| Crystal | Symmetry | System | lab value | Theory | Result |
|---|---|---|---|---|---|
| cobalt vanadium phosphide (CoV₃P₄) | Pm | - | - | r²SCAN | density 5.406 g/cm³; mean distance to the nearest neighbour 2.311 Å; lattice constant a 5.337 Å; lattice constant b 3.208 Å; lattice constant c 6.022 Å; β of the conventional cell 90.59 ° |
| Y4BiSb3 | Cmmm | - | - | r²SCAN | density 6.360 g/cm³; mean distance to the nearest neighbour 3.109 Å; lattice constant a 8.826 Å; lattice constant b 12.48 Å; lattice constant c 4.409 Å; mean distance from the Bi site to its 6 nearest neighbours 3.139 Å |
| Zn-Ti-In compound ZnTi₄In₅ | P4/mmm | - | - | r²SCAN | density 7.218 g/cm³; mean distance to the nearest neighbour 2.985 Å; lattice constant a 2.998 Å; lattice constant c 21.26 Å; mean distance from the Ti site to its 12 nearest neighbours 2.994 Å |
| CdAg₂GeTe₃Se | Cm | - | - | r²SCAN | density 5.832 g/cm³; mean distance to the nearest neighbour 2.585 Å; lattice constant a 8.777 Å; lattice constant b 8.894 Å; lattice constant c 7.629 Å; β of the conventional cell 124.4 ° |
| Mn-Cu-Ga compound MnCu₂Ga | F4̄3m | - | - | r²SCAN | density 8.091 g/cm³; mean distance to the nearest neighbour 2.560 Å; lattice constant a 5.912 Å; shortest distance from Cu to another atom 2.560 Å |
| Pd-In-Sn compound Pd₉InSn₂ | P4/mmm | - | - | PBEsol | density 11.54 g/cm³; mean distance to the nearest neighbour 2.798 Å; lattice constant a 3.974 Å; lattice constant c 11.93 Å; mean distance from the Pd site to its 12 nearest neighbours 2.811 Å |
| IrCe₄SeS₂ | P2/m | - | - | PBEsol | density 8.035 g/cm³; mean distance to the nearest neighbour 2.821 Å; lattice constant a 7.003 Å; lattice constant b 3.956 Å; lattice constant c 7.061 Å; β of the conventional cell 108.9 ° |
| Fe5Sn2Ge | I4/mmm | - | - | PBEsol | density 9.473 g/cm³; mean distance to the nearest neighbour 2.560 Å; lattice constant a 5.869 Å; lattice constant c 5.997 Å; mean distance from the Sn site to its 8 nearest neighbours 2.560 Å |
| MoC | P63/mmc | - | MoC (hexagonal): density = 9150 kg/m³ | r²SCAN | density 7.480 g/cm³; mean distance to the nearest neighbour 2.065 Å; lattice constant a 3.577 Å; lattice constant c 4.326 Å; shortest distance from Mo to another atom 2.065 Å |
| LaYMgAl | P4mm | - | - | r²SCAN | density 4.218 g/cm³; mean distance to the nearest neighbour 3.210 Å; lattice constant a 3.761 Å; lattice constant c 7.769 Å; mean distance from the Mg site to its 13 nearest neighbours 3.503 Å |
| Cd₅SSeTe₃ | R3m | R3m ordering, 21% unlike pairs | - | r²SCAN | density 5.498 g/cm³; mean distance to the nearest neighbour 2.702 Å; lattice constant a 4.486 Å; lattice constant c 109.8 Å |
| Ti-Zn-Ga compound TiZnGa | P6₃/mmc | - | - | r²SCAN | density 6.724 g/cm³; mean distance to the nearest neighbour 2.561 Å; lattice constant a 4.195 Å; lattice constant c 5.931 Å; mean distance from the Ga site to its 3 nearest neighbours 2.422 Å |
| TaTi3C2Al2 | Pmm2 | - | - | r²SCAN | density 5.642 g/cm³; mean distance to the nearest neighbour 2.319 Å; lattice constant a 3.021 Å; lattice constant b 5.665 Å; lattice constant c 6.923 Å; mean distance from the Al site to its 10 nearest neighbours 2.905 Å |
| Rh3Sn4 | R-3m | - | - | r²SCAN | density 9.822 g/cm³; mean distance to the nearest neighbour 2.739 Å; lattice constant a 4.553 Å; lattice constant c 22.14 Å; mean distance from the Sn site to its first shell of neighbours 2.920 Å |
| Ba₂OHI | P1̄ | P1̄ ordering, 57% unlike pairs | - | r²SCAN | density 4.744 g/cm³; mean distance to the nearest neighbour 2.728 Å; lattice constant a 7.355 Å; lattice constant b 9.013 Å; lattice constant c 9.699 Å |
| Lu-Ga-Sn compound LuGaSn₂ | P4/nmm | - | - | r²SCAN | density 8.769 g/cm³; mean distance to the nearest neighbour 3.026 Å; lattice constant a 4.389 Å; lattice constant c 9.478 Å; mean distance from the Ga site to its 12 nearest neighbours 3.086 Å |
| A15 IrV₃ | Pm3̄n | -2.4% biaxial strain parallel to (110) | - | r²SCAN | density 10.91 g/cm³; mean distance to the nearest neighbour 2.418 Å; shortest distance from V to its first shell of neighbours 2.324 Å; longest distance from V to its first shell of neighbours 2.949 Å; strain normal to the (110) plane 2.065 % |
| C₈H₄P₂ | P2₁/c | - | - | HSE06+D3 | density 1.272 g/cm³; mean distance to the nearest neighbour 1.241 Å; lattice constant a 4.439 Å; lattice constant b 7.840 Å; lattice constant c 12.51 Å; β of the conventional cell 103.7 ° |
| rock-salt YN | Fm-3m | +0.8% biaxial strain in the (110) plane | unstrained YN (cubic, Fm-3m): density = 5.87 g/cm³ | HSE06 | density 5.820 g/cm³; mean distance to the nearest neighbour 2.444 Å; shortest distance from Y to its first shell of neighbours 2.444 Å; longest distance from Y to its first shell of neighbours 2.458 Å; strain normal to the (110) plane -0.373 % |
| ZrNaK₂OF₅ | I4mm | - | - | HSE06 | density 3.108 g/cm³; mean distance to the nearest neighbour 2.226 Å; lattice constant a 6.083 Å; lattice constant c 8.760 Å; mean distance from the Zr site to its first shell of neighbours 1.850 Å |
| Sc₄Sb₂PSe | P4/mmm | - | - | r²SCAN | density 4.898 g/cm³; mean distance to the nearest neighbour 2.826 Å; lattice constant a 5.652 Å; lattice constant c 5.659 Å; mean distance from the Sb site to its 6 nearest neighbours 2.827 Å |
| Ga₈N₄As₃Sb | P3m1 | - | - | r²SCAN | density 5.738 g/cm³; mean distance to the nearest neighbour 2.119 Å; lattice constant a 3.624 Å; lattice constant c 24.43 Å; mean distance from the N site to its 4 nearest neighbours 2.100 Å |
| copper aluminum gallium telluride (CuAlGaTe₄) | P222 | - | - | r²SCAN | density 5.359 g/cm³; mean distance to the nearest neighbour 2.598 Å; lattice constant a 5.735 Å; lattice constant b 5.764 Å; lattice constant c 6.287 Å; mean distance from the Al site to its 4 nearest neighbours 2.625 Å |
| hafnium molybdenum sulfide (HfMo₂S₈) | P3̄m1 | - | - | r²SCAN+D3(BJ) | density 3.804 g/cm³; mean distance to the nearest neighbour 2.196 Å; lattice constant a 7.170 Å; lattice constant c 6.146 Å; mean distance from the Hf site to its 6 nearest neighbours 2.496 Å |
| Ni2BrCl3 | P-1 | P-1 order with 50% unlike pairs | - | r²SCAN+rVV10 | density 4.012 g/cm³; mean distance to the nearest neighbour 2.211 Å; lattice constant a 6.633 Å; lattice constant b 6.725 Å; lattice constant c 7.107 Å |
| strontium magnesium fluoride | I4₁/a | - | SrMgF4 (Cmcm): density = 3.9 g/cm³ (X-ray density, X-ray powder diffraction) | PBEsol | density 3.705 g/cm³; mean distance to the nearest neighbour 2.002 Å; lattice constant a 5.421 Å; lattice constant c 11.46 Å; mean distance from the Mg site to its 4 nearest neighbours 1.909 Å |
| tungsten | Cccm | - | W (bcc, Im-3m): density = 19.25 g/cm³ (293 K, X-ray diffraction) | r²SCAN | density 18.71 g/cm³; mean distance to the nearest neighbour 2.700 Å; lattice constant a 2.743 Å; lattice constant b 5.129 Å; lattice constant c 13.92 Å; mean distance from the W site to its 10 nearest neighbours 2.801 Å |
| Ru5Pt3 | C2/m | - | - | PBEsol | density 16.25 g/cm³; mean distance to the nearest neighbour 2.665 Å; lattice constant a 9.374 Å; lattice constant b 5.385 Å; lattice constant c 4.694 Å; β of the conventional cell 109.9 ° |
| magnesium tin nitride (MgSn₄N₅) | Immm | - | - | r²SCAN | density 7.126 g/cm³; mean distance to the nearest neighbour 2.261 Å; lattice constant a 3.296 Å; lattice constant b 4.653 Å; lattice constant c 17.30 Å; mean distance from the Sn site to its 6 nearest neighbours 2.374 Å |
| Zn-Y-Pd compound ZnY₂Pd₃ | P4/mmm | - | - | r²SCAN | density 8.208 g/cm³; mean distance to the nearest neighbour 2.851 Å; mean distance from the Zn site to its 8 nearest neighbours 2.776 Å |
| Ag2InAsS4 | I-4 | - | - | HSE06 | density 4.476 g/cm³; mean distance to the nearest neighbour 2.497 Å; lattice constant a 5.900 Å; lattice constant c 11.38 Å; mean distance from the S site to its 4 nearest neighbours 2.526 Å |
| HfZrZn12In2 | I4/mmm | - | - | r²SCAN | density 8.028 g/cm³; mean distance to the nearest neighbour 2.812 Å; lattice constant a 5.652 Å; lattice constant c 16.62 Å; mean distance from the Zn site to its 12 nearest neighbours 2.864 Å |